| Crystal | Space group | System | Theory | Result |
|---|---|---|---|---|
| tetragonal Fe2PtPd9 intermetallic | P4/mmm | - | RPBE | density of states within about 0.4 eV of the Fermi energy 1.055 states/eV per atom; spin polarization near the Fermi level -30.97 %; maximum spin magnetic moment on a single atom 3.450 μB |
| monoclinic WMo7N8 (tungsten molybdenum nitride) | Cm | -3% (010) biaxial strain | DFT-r2SCAN | density of states within about 0.4 eV of the Fermi energy 0.350 states/eV per atom; E_strained − E_unstrained 37.82 meV/atom; average in-plane normal stress (+ tensile, − compressive) -19.88 GPa |
| tetragonal Pb2HfNbO6 (lead hafnium niobium oxide) | P4/mmm | P4/mmm ordering, 33% unlike pairs | DFT-r2SCAN | density of states within about 0.4 eV of the Fermi energy 0.339 states/eV per atom |
| WCo3 | Pmmm | spins alternating (110) planes | DFT-PBE | density of states within about 0.4 eV of the Fermi energy 1.281 states/eV per atom; maximum spin magnetic moment on a single atom 0.972 μB |